Simulation summary

* amorphous In-Zn mixed oxide with a molar In-to-Zn ratio of 1:5, O atom (bonded to 1 In and 3 Zn; 3.60 Å from the defect) at interstitial H (charge -1; as H on metal; nearest metals Zn at 1.7 Å, Zn at 1.7 Å, Zn at 2.6 Å, In at 2.6 Å and In at 3.3 Å): HSE06 on r²SCAN geometries (remark: such values missed their lab check; a learned potential made the glass; usually not the lowest form at this charge) ¹⁷O quadrupolar coupling constant C_Q 2.82 MHz
* amorphous In-Ga mixed oxide with a molar In-to-Ga ratio of 3:1, O atom (bonded to 4 In; 3.14 Å from the defect) at an O vacancy holding two H (charge +2; as one H on metal and a hydroxyl; the missing O was bonded to 4 In; nearest metals In at 2.2 Å, In at 2.2 Å, In at 2.2 Å, In at 2.7 Å and In at 3.8 Å): r2SCAN meta-GGA (remark: such values missed their lab check; a learned potential made the glass; the sign means little, as η is near 1) ¹⁷O quadrupolar coupling constant C_Q 1.88 MHz, quadrupole asymmetry parameter η 0.90
* MgO (Fm-3m), Cr on Mg's site, charge +2, spin 1, about C2h symmetry, nucleus: O with 1 Cr at 1.98 Å and 5 Mg at 2.12 to 2.27 Å, 1.98 Å from the atom with the most spin, mean of 2 alike: HSE06 hybrid DFT isotropic hyperfine interaction with the oxygen-17 nucleus 0.17 MHz, A_dip(¹⁷O) (A∥ = A_iso + 2A_dip) 2.79 MHz, electric quadrupole interaction constant eQV_zz/h of O-17 -3.32 MHz, η 0.00, local spin population from Voronoi analysis 0.028 electrons, p-orbital spin population in the atom's PAW sphere 0.014 electrons
* hafnon (hafnium silicate), gadolinium-on-silicon substitution (Gd_Si): G0W0@r²SCAN + r²SCAN relaxation energies (remark: the carriers may be the host's own; a charge may not be stable; the host's gap may be too narrow; the carriers probably lie mostly on the host's atoms; not converged with the cell's size; not checked against measurements; 4f levels left out) E(3+/2+) - E_VBM 0.81 eV